Simulation summary

compound, symmetry, system, method, remark, result
diamond-cubic Ge, Fd-3m, "S on Ge's site next to Sn on Ge's site, in its lowest form at each charge", HSE06, it may have changed its form, "E_f(ε) − E_f(0) for charge state q = 0, biaxial strain ε = -2% in the (001) plane, most favorable orientation 2 meV"
silicon, -, "Au–S defect pair (Au_Si–S_Si), lowest-energy configuration for each charge state", HSE06, a charge isn't stable at this strain, "formation energy relative to the unstrained crystal at -2% biaxial strain in the (001) plane, most stable orientation, defect charge -1, Fermi energy at the valence band edge -103 meV; formation energy relative to the unstrained crystal at +2% biaxial strain in the (001) plane, most stable orientation, defect charge -1, Fermi energy at the valence band edge -230 meV"
carbon, "Fd-3m, no. 227", "Mg–H defect pair (Mg_C–H_i), lowest-energy configuration for each charge state", HSE06, the spin is unsure; it may have changed its form, "formation energy relative to the unstrained crystal at -2% biaxial strain in the (001) plane, most stable orientation, defect charge +1, Fermi energy at the valence band edge 1432 meV"